First-principles data

DFT (PBE) predicts that Au6CdZrSe6 (space group R3) (4 GPa) has a volume of 22 Å3/atom. PET-OMAD-S (machine-learned potential) predicts that CaLaSn6 (space group P4/mmm) (+1% biaxial strain parallel to (110)) has a volume of 26 Å3/atom. MACE-MPA-0 (machine-learned potential) predicts that MnMgOS (space group Cm) has a volume of 17 Å3/atom. DFT (PBE) gives TiTa (space group Cmmm) a volume of 18 Å3/atom.